First-principles data

We ran rev-vdW-DF2 on the reaction SiN(C(CH3)(NCH3))(CH3)* → Me-amd* + Si* on Co/Si-terminated CoSi2(110) (Me-amd: N,N'-dimethylacetamidinate) and found that its stretched N-Si bond length in the TS geometry (bond breaking) is 2.29 Å, its imaginary frequency of the transition state (magnitude, rigid slab) is 47 cm⁻¹, its net Bader charge on the adsorbate in the activated complex is -0.37 e and its ZPE difference between transition state and initial state is -0.02 eV.